Simulation summary

r2SCAN run on ReMoWO9 (space group P3m1) (remark: doubtful: the cell and its end members may not have kept one structure) finished: mixing energy relative to ReW2O9 and ReMo2O9 in the P-3m1 structure = -0.462 meV atom⁻¹